Task: estimate the MACE-MPA-0 (machine-learned potential) result for Ti3C (space group Cmmm).
Answer: lowest zone-centre optic mode frequency (negative when imaginary) 131.9 cm-1

Q: What does HSE12s give for Tl₄SbBi₃ (space group P-43m)?
A: The Hill-averaged Poisson ratio is 0.308, the v_L (polycrystal) is 2.511 km s⁻¹, the polycrystalline transverse sound velocity is 1.322 km s⁻¹ and the Debye temperature from elastic constants is 128.9 K.

Task: estimate the HSEsol result for Pd₃FeCu₂ (space group P4/mmm).
Answer: DOS within ~0.2 eV of E_F 0.206 states/eV per atom, spin polarization ratio near the Fermi energy -15.26 % and largest local magnetic moment (spin contribution) 3.738 μ_B

Task: estimate the PBEsol+DMFT result for Rb₂V₂Br₅Cl (space group Amm2) (remark: not the ground state).
Answer: largest lasting magnetic moment of any d shell in the paramagnetic regime 2.965 μ_B and largest instantaneous d-electron local moment 3.048 μ_B

Q: What does HISS give for CaPd₂PGe (space group I4mm)?
A: The DOS within ~0.2 eV of E_F is 0.323 states/eV per atom.

Task: estimate the hybrid DFT (HSE06) result for Rh2O3(II)-type indium sesquioxide.
Answer: lowest zone-centre optic mode frequency (negative when imaginary) 98.40 cm-1

Q: What does DFT-PBEsol give for Hf₂ZrS₆ (space group Cm) (uniaxially strained by +2% along [100], zero transverse strain) (remark: without LO-TO splitting)?
A: The highest optical phonon frequency at Γ is 392 cm-1.

Q: What does MS0 give for TiMo3 (space group Fm-3m)?
A: The formation energy from the elements is -0.1 eV/atom.

Task: estimate the PET-MAD-S 1.6 (machine-learned potential) result for Na₂BeGeSe₃S (space group P1).
Answer: shear modulus (VRH average) 13.85 GPa, isotropic Young's modulus in the Voigt–Reuss–Hill (VRH) scheme 36.59 GPa, highest zone-center phonon frequency of the computed cell 540.4 cm-1, formation energy referenced to the I-4 phases of Na₂BeGeSe₄ and Na₂BeGeS₄ 0.695 meV per atom, Hill-averaged Poisson ratio 0.321 and v_L (polycrystal) 3.850 km s⁻¹

Q: What does AM05 give for Sr2Ag (space group Pnnm)?
A: The lowest zone-centre optic mode frequency (negative when imaginary) is 33.80 cm-1.

Task: estimate the hybrid DFT (HSE06) result for InGa₃Al₂As₆ (space group Cm) (remark: without LO-TO splitting).
Answer: highest optical phonon frequency at Γ 365 cm-1

Task: estimate the SevenNet-0 (machine-learned potential) result for Ba₂Au (space group Fm-3m).
Answer: B_0 15 GPa

Q: What does WC give for KAgSbCl6 (space group C2) (remark: doubtful: the average over energy may be far from the value at the Fermi level itself, and can even change the other way)?
A: The DOS within ~0.2 eV of E_F is 0.611 states/eV per atom.

Q: What does PET-MAD-S 1.6 (machine-learned potential) give for Ga4AlP2Bi3 (space group Cm)?
A: The formation energy from the elements is -0.2 eV/atom.

Q: What does hybrid DFT (HSE06) give for AgAl (space group Amm2)?
A: The DOS within ~0.2 eV of E_F is 0.182 states/eV per atom.

Task: estimate the DFT-PBEsol result for Cs₂CdO₂ (space group I4/mmm).
Answer: lowest zone-centre optic mode frequency (negative when imaginary) 48.36 cm-1